DFT results

MoSi4Ti2W (Pm) | PET-MAD-S 1.6 (machine-learned potential) (remark: doubtful: it relaxed to a cell whose proportions differ from the given one's by over 8%) | formation energy: -0.48 eV per atom
SiSn (Pm-3m) | LDA | density of states within about 0.2 eV of the Fermi level: 0.514 states/eV per atom | mean Fermi velocity: 14.74 10⁵ m/s | energy relative to the I-4m2 structure: 105.8 meV/atom
Hg2Co2OF6 (I41/amd) | PBE+U | magnetic moment: 0.00 μB per atom
ZrNiGe2Si2 (F222) | PET-OMat-S (machine-learned potential) | lowest optical phonon at the zone centre (negative if imaginary): -65.06 cm⁻¹